Calculated properties

formula	space group	functional	remark	electron effective mass [m₀]
bismuth indium sulfide Bi3InS6	Cmc2_1	DFT (PBEsol)	-	0.61
magnesium tantalum sulfide MgTa2S4	Pnnm	SOGGA	doubtful	0.47